Q: What does r²SCAN give for a Ga atom (bonded to 4 O; 3.80 Å from the defect) at an O vacancy (charge 0; the missing O was bonded to 2 In, 1 Ga and 1 Zn; nearest metals Ga at 1.6 Å, In at 1.9 Å, Zn at 2.0 Å, In at 2.3 Å and In at 3.6 Å) in amorphous InGaZnO4 (cooled at 270 K/ps) (remark: not checked against measurements; a learned potential made the glass; with the core hole its sign may differ)?
A: The initial-state Ga 1s core-level binding energy shift relative to the Ga average in the defect-free film is -0.01 eV and the initial-state Ga 1s core-level shift (CLS) from the same atom's binding energy in the pristine structure is 0.07 eV.